With r2SCAN meta-GGA, we obtain for copper mercury aluminum sulfide (CuHg₂AlS₄) (I4̄) a rigidity modulus of 24 GPa and an elastic modulus (E) of 64 GPa.
Calculations on Hf4O (Cmce) with r2SCAN meta-GGA yield a rigidity modulus of 84 GPa and an elastic modulus (E) of 212 GPa.
With r2SCAN meta-GGA, we obtain for CaTe3O8 (C2/c) a rigidity modulus of 46 GPa and an elastic modulus (E) of 112 GPa.
With r2SCAN meta-GGA, we obtain for Ni2MnGa (I4/mmm) a rigidity modulus of 70 GPa and an elastic modulus (E) of 183 GPa.
Calculations on NaNbS6 (Cc) with r2SCAN+rVV10 yield a rigidity modulus of 15 GPa and an elastic modulus (E) of 38 GPa.
With r2SCAN meta-GGA, we obtain for VNiAl intermetallic (Cmcm) a rigidity modulus of 76 GPa and an elastic modulus (E) of 197 GPa.
With r2SCAN+rVV10, we obtain for InTeS (P2₁/c) a rigidity modulus of 16 GPa and an elastic modulus (E) of 42 GPa.
Calculations on manganese titanium oxide (Mn₂TiO₆) (P3̄1m) with r2SCAN meta-GGA yield a rigidity modulus of 137 GPa and an elastic modulus (E) of 348 GPa.